When ordered In0.5Al0.5Au in No. 123 is calculated with PET-OMat-S (machine-learned potential), the lowest optical phonon at the zone centre (negative if imaginary) is 27.80 cm⁻¹.